Computed values

[r2SCAN] BaSrGeSi3 in Pnma, no. 62: net magnetic moment = 0.00 μB per atom
[r2SCAN] fluorite-type copper dialuminide, (111) surface: work function = 4.43 eV
[G0W0 with spin-orbit coupling] KSr(NH)(NH2) in P21/m, no. 11: calculated band gap = 3.36 eV
[r2SCAN+D4] PtTe5 in P-3m1: density = 7.95 g/cm³, energy above competing phases = 63 meV/atom, states at Fermi level = 0.20 per eV per atom
[r2SCAN] Na2Pb2(SO4)3 in I213, no. 199 (remark: with most of the surface rearranged): flatness of the equilibrium shape = 1, elongation of the equilibrium shape = 1, sphericity of the equilibrium shape = 0.95
[the study of doping limits (r2SCAN+rVV10, against HSE06's band edges)] Li2GeSe3 in Cmc21, no. 36: n-type doping limit below the conduction-band bottom = 0.56 eV
[r2SCAN] Chevrel-phase YMo6S8 in R-3, no. 148, (10-11) surface, slab: large: adsorption energy of C by r2SCAN = 3.23 eV, adsorption energy of O by r2SCAN = 0.03 eV, adsorption energy of C less that of O by r2SCAN = 3.20 eV
[r2SCAN] AgPt5F28 in P-1, no. 2: share of the equilibrium shape on its main form of face = 35 %, elongation of the equilibrium shape = 1.45